First-principles data

We ran DFT-HSE06 on Ta4ZnC2S (P-6m2, No. 187) and found that its calculated VBM–CBM gap is 0.00 eV. We ran DFT-PBEsol on TaRh3 (P63/mmc) (on the lattice of WRh3) and found that its lowest ω_opt(Γ) (< 0 if imaginary) is 112.0 cm^-1. We ran DFT-r2SCAN on CaNi2P2 (I4/mmm, No. 139) and found that its average DOS within approximately ±0.2 eV of the Fermi level is 0.414 states/eV per atom. When HfTi3Sn2C6 (P3m1, No. 156) is calculated with DFT-HSE06, the calculated VBM–CBM gap is 1.51 eV. We ran DFT (LDA) on 1T-VTe2 (P-3m1) (-1.5% biaxial strain in the (0001) plane) (remark: doubtful) and found that its E_strain is 3.904 meV atom⁻¹ and its ⟨σ∥⟩ (tension positive) is -1.438 GPa. When AgBi3O6 (P2/m, No. 10) (keeping the CuBi3O6 lattice) is calculated with DFT-HSE06, the mean distance to the closest neighbouring atom is 2.107 Å and the Ag-site bond length averaged over the 4 nearest neighbours is 1.966 Å. We ran DFT-r2SCAN on KBeP (P-6m2, No. 187) and found that its electron effective mass is 0.52 m_0. When Na2TeO3 (P321) is calculated with DFT-r2SCAN, the electron effective mass is 1.07 m_0. When Cd3PCl3 (Pm, No. 6) is calculated with DFT-PBEsol, the bulk modulus B0 is 18 GPa. We ran BEEF-vdW on NbSn2 (I4/mmm, No. 139) and found that its basal-plane ρλ is 15.42 10⁻¹⁶ Ω m² and its c-axis resistivity scaling figure of merit (ρ0λ) is 22.41 10⁻¹⁶ Ω m². We ran DFT-r2SCAN on In4N2PAs (Pmm2, No. 25) and found that its volume is 20.8 A^3/atom. We ran PBEsol+U on Zn5S4Se (R3m, No. 160) and found that its volume is 19.4 A^3/atom. When Be2SnSiAs4 (I-4, No. 82) is calculated with HISS, the lowest ω_opt(Γ) (< 0 if imaginary) is 107.7 cm^-1. We ran DFT-r2SCAN on SrZnNBr (R-3m, No. 166) and found that its electron effective mass is 0.20 m_0. When Ba2CuZnGe2 (P-6m2) is calculated with optB88-vdW, the formation energy per atom is -0.49 eV atom⁻¹. We ran DFT-PBEsol on SrCaNi2C2 (Fmmm, No. 69) and found that its longitudinal wave speed cL in a polycrystal is 5.779 km/s, its transverse elastic wave velocity in the polycrystal is 3.017 km/s and its Debye temperature (elastic) is 395.5 K.